1. HfRe2S3Se3, two-dimensional structure: WC (remark: doubtful: it includes the strain energy of another functional's geometry) mixing enthalpy ΔH_mix with respect to HfSSe and ReSSe in the same 2D structure -221.9 meV per atom
2. Hf2ReS3Se3, sheet: SCAN (remark: doubtful: it includes the strain energy of another functional's geometry) mixing enthalpy ΔH_mix with respect to HfSSe and ReSSe in the same 2D structure -26.34 meV per atom